| compound | case | method | remark | maximum atomic displacement in the slab as the Si(OH) clears the surface [Å] |
|---|---|---|---|---|
| amorphous SiO<sub>2</sub> bearing OH, in a rearranged configuration | recoil ejection of Si(OH) from the surface, 25.65 eV of recoil energy imparted along the outward normal to the entire Si(OH) moiety, attached via 3 Si–O bonds with its Si lying 1.69 Å beneath the topmost atom, 1.45 nm² simulation cell, 0 K, single run | r2SCAN molecular dynamics | a learned potential made the glass | 1.41 |